Computed values

## PhSH adsorbed on α-cristobalite SiO2(101) with 2.4 OSiMe3 and 2.4 OH per nm², coverage 0.61 per nm², intact
r2SCAN+rVV10 results
remark: distant slab atoms move, so it may depend on the cell's size; one of several forms of this termination
shortest hydrogen bond donated by the adsorbate's S-H group, H···O distance: 2.26 angstrom